Computed values

## GaInPSb [Pmm2]
DFT-PBEsol results
a: 4.186 Å
cell length b: 4.253 Å
lattice parameter c: 6.030 Å